DFT results

r2SCAN gives neutral interstitial Zr ($\mathrm{Zr_{i}}$) in Ti$_4$Zr$_3$As$_4$ (Immm) (supercell size: 33 atoms) a largest shift of a host atom of 1.125 Å.
r²SCAN+D3(BJ) gives AuAsS$_4$ (P$\bar{1}$) a lattice constant a of 5.782 Å, a lattice constant b of 7.122 Å and a lattice constant c of 8.027 Å.